First-principles data

C₂₂H₂₄Cl₂Cu₂F₂N₄O₁₂ (space group P1̄, triclinic) | r²SCAN+rVV10 | mean Bader charge (N) -1.27 e | mean Bader charge (H) 0.14 e | mean Bader charge (Cu) 1.16 e | mean Bader charge (C) 0.34 e | mean Bader charge (O) -1.10 e | mean Bader charge (Cl) 3.30 e